First-principles data

r2SCAN meta-GGA gives Pt4Cu5Al [P-1] a ρλ along the worst axis of 13.0 ×10⁻¹⁶ Ω m². r2SCAN+rVV10 gives Sc4PI5 [C2/m] a ρλ along the worst axis of 433 ×10⁻¹⁶ Ω m². r2SCAN meta-GGA predicts that tetragonal Sn3ZnAu4Ca2 [P-4m2] has a ρλ along the worst axis of 19.6 ×10⁻¹⁶ Ω m². r2SCAN meta-GGA gives orthorhombic ReTb3B7 [Cmcm] a ρλ along the worst axis of 47.8 ×10⁻¹⁶ Ω m². r2SCAN meta-GGA gives rhombohedral Co8NbHf2Sc [R3m] a ρλ along the worst axis of 19.4 ×10⁻¹⁶ Ω m² and a current spin polarisation P of 29 %. r2SCAN meta-GGA predicts that rhombohedral GaPt3Mg2 [R-3m] has a ρλ along the worst axis of 28.3 ×10⁻¹⁶ Ω m². r2SCAN meta-GGA predicts that orthorhombic Al9Ga2Zr4Si [Pmmm] has a ρλ along the worst axis of 45.5 ×10⁻¹⁶ Ω m². r2SCAN meta-GGA gives SrIrIn4 [Pmma] a ρλ along the worst axis of 44.4 ×10⁻¹⁶ Ω m². r2SCAN meta-GGA predicts that trigonal MgSc2 [P-3m1] has a ρλ along the worst axis of 30.9 ×10⁻¹⁶ Ω m² and a current spin polarisation P of -53 %. r2SCAN meta-GGA gives Zr2Ru5B2Sb [P4/mbm] a ρλ along the worst axis of 49.3 ×10⁻¹⁶ Ω m². r2SCAN meta-GGA gives hexagonal Ga3Zr10Sb3 [P-62m] a ρλ along the worst axis of 35.0 ×10⁻¹⁶ Ω m². r2SCAN meta-GGA gives orthorhombic Au2Ag3Cu2 [Cmmm] a ρλ along the worst axis of 12.8 ×10⁻¹⁶ Ω m². r2SCAN meta-GGA gives Pd4Cu5As [C2/m] a ρλ along the worst axis of 24.1 ×10⁻¹⁶ Ω m². r2SCAN meta-GGA predicts that SrZn3Al2 [P6/mmm] has a ρλ along the worst axis of 15.9 ×10⁻¹⁶ Ω m². r2SCAN meta-GGA predicts that monoclinic Al3W2Y4C3 [C2/c] has a ρλ along the worst axis of 52.1 ×10⁻¹⁶ Ω m². r2SCAN meta-GGA gives tetragonal AuPd3Ti2 [P4mm] a ρλ along the worst axis of 33.9 ×10⁻¹⁶ Ω m². r2SCAN+rVV10 predicts that monoclinic Bi3Y4Sb [P2/c] has a ρλ along the worst axis of 83.1 ×10⁻¹⁶ Ω m². r2SCAN meta-GGA gives tetragonal Fe2LaSi2 [I4/mmm] a ρλ along the worst axis of 23.4 ×10⁻¹⁶ Ω m². r2SCAN meta-GGA gives hexagonal Mn3Nb3Ge2Si [P-62m] a ρλ along the worst axis of 28.2 ×10⁻¹⁶ Ω m². r2SCAN meta-GGA gives orthorhombic InZn2PdLa [Imm2] a ρλ along the worst axis of 16.2 ×10⁻¹⁶ Ω m². r2SCAN meta-GGA predicts that tetragonal RhNi2Zr [P4/mmm] has a ρλ along the worst axis of 15.3 ×10⁻¹⁶ Ω m² and a current spin polarisation P of -18 %. r2SCAN meta-GGA predicts that WPd2Ag [P4/mmm] has a ρλ along the worst axis of 11.5 ×10⁻¹⁶ Ω m². r2SCAN meta-GGA gives orthorhombic Ga2Ni3Fe3 [Pmmm] a ρλ along the worst axis of 29.2 ×10⁻¹⁶ Ω m². r2SCAN meta-GGA predicts that tetragonal Pt7MgGe2 [I4/mmm] has a ρλ along the worst axis of 17.3 ×10⁻¹⁶ Ω m².